formula, space group, theory, total magnetic moment per atom [Bohr magnetons per atom]
Li2Hg2GeTe5, "C2, No. 5", hybrid DFT (HSE06), 0.0